Within PBE, Sc2AlGaO6 [R3] (remark: doubtful: it includes the strain energy of another functional's geometry) is found to have an enthalpy of mixing ΔH_mix from the R32 end members ScAlO3 and ScGaO3 of -2.708 meV atom⁻¹.